{"formula": "InSb2Se", "sg": "#2", "case": "(010) surface plane, 14.0 Å thick film", "xc": "PBEsol", "VBM depth below vacuum [eV]": 4.79}
{"formula": "Al2GaPAs2", "sg": "#44", "case": "(010) surface plane, 11.9 Å thick film", "xc": "revTPSS", "VBM depth below vacuum [eV]": 5.32}
{"formula": "Pb3Sn2Se5", "sg": "R-3m", "case": "(11-20) surface, 6.4 Å film", "xc": "r2SCAN", "VBM depth below vacuum [eV]": 4.25}
{"formula": "ScPS4", "case": "titanium incorporated on the scandium sublattice in a sheet, 1-in-6 replacement", "xc": "HSEsol", "VBM depth below vacuum [eV]": 6.53}
{"formula": "monoclinic double perovskite Sr2ScNbO6", "case": "(010) surface plane, 8.5 Å thick film", "xc": "optPBE-vdW", "VBM depth below vacuum [eV]": 6.04}
{"formula": "MgPb3S2Se2", "sg": "#160", "case": "(11-20) surface plane, 4.1 Å thick film", "xc": "HISS+SOC", "VBM depth below vacuum [eV]": 5.83}
{"formula": "Ir2O2F3", "case": "slab cut parallel to the (001) plane, slab thickness of about 11 Å, indexed in the ordered cell, F atoms nearest the surface replaced with Cl", "xc": "HSE06", "remark": "doubtful", "VBM depth below vacuum [eV]": 7.16}
{"formula": "Cd4ZnSeTe4", "sg": "R3m", "case": "(11-20) surface, 4.5 Å film", "xc": "r2SCAN", "VBM depth below vacuum [eV]": 5.71}
{"formula": "InAl4P2As3", "sg": "#44", "case": "(100) surface plane, 8.0 Å thick film", "xc": "PBEsol+D3(BJ)", "VBM depth below vacuum [eV]": 5.10}
{"formula": "Rb2CaBr4", "sg": "#12", "case": "(110) surface plane, 8.2 Å thick film", "xc": "r2SCAN", "VBM depth below vacuum [eV]": 6.54}
{"formula": "K2PbSeTe", "sg": "P21/m", "case": "(010) surface, 13.5 Å film", "xc": "r2SCAN", "VBM depth below vacuum [eV]": 4.12}
{"formula": "KHBr2", "sg": "#140", "case": "(100) surface plane, 3.6 Å thick film", "xc": "r2SCAN", "VBM depth below vacuum [eV]": 7.09}